Within r²SCAN, Rh3Ni3MgP4 [P-6m2] is found to have a formation energy from the elements of -0.69 eV atom⁻¹.
The (113) surface of HfNi12Ga3 [P4/mmm] was studied in r²SCAN, where its surface energy equals 2.12 J m⁻².
A Cd atom occupying a Ge lattice site (Cd_Ge) in ordered BeGeAs1.5P0.5 [C2] was studied in the study of a defect (r²SCAN, against HSE06's band edges), where its defect formation energy E_f (EF at midgap, most favorable chemical potentials) equals 1.35 eV and its defect formation energy at mid-gap on the lowest-energy site under the most favorable growth conditions equals 1.35 eV.
MoGa7Cu8O16 [P1] was studied in r²SCAN, where its volume per atom equals 11.8 Å³ per atom.
MgCaS2 [R-3m] was studied in HSE, where its computed band gap Eg equals 3.79 eV.
Within r²SCAN, Er5Rh2O12 [C2/m] is found to have a formation energy from the elements of -2.93 eV atom⁻¹.
Within r²SCAN+rVV10, pucherite (bismuth vanadate) is found to have a D_calc of 6.85 g cm⁻³, a decomposition energy (negative if stable) of 14 meV atom⁻¹ and a cohesion energy of 5.31 eV atom⁻¹. In experiments on it, the density is 6.63 g/cm³ (pucherite, calculated from unit cell, X-ray).
Ti2CaN3 [Immm] was studied in r²SCAN, where its volume per atom equals 11.8 Å³ per atom.
Within r²SCAN, ReCrTa2 [Fm-3m] (spin-unpolarized) is found to have a volume per atom of 15.5 Å³ per atom.
Within r²SCAN, the (331) surface of L21 SnTiNi2 (spin-unpolarized) is found to have a surface energy of 1.70 J m⁻².
Within r²SCAN+rVV10, IrMg3La [Pnma] is found to have a net magnetization of 0.00 μ_B/atom.
VFeSb [F-43m] was studied in r²SCAN, where its maximum local moment m_max equals 1.81 Bohr magnetons, its magnetization equals 0.00 T and its magnitude of the spin polarization at the Fermi level equals 97 %.
Within r²SCAN, In2BeSe4 [I-42m] is found to have a modulus of rigidity (G) of 22 GPa and a Young's modulus of elasticity of 56 GPa.
Within r²SCAN, the (010) surface of Na3AlAs2 [Ibam] is found to have an Ead (intact CH4, r2SCAN) of -0.11 eV.
CuHg2InS4 [I-42m] was studied in r²SCAN, where its formation energy from the elements equals -0.42 eV atom⁻¹.
Zr3P [P4_2/n] was studied in GGA-PBEsol, where its net magnetization equals 0.00 μ_B/atom.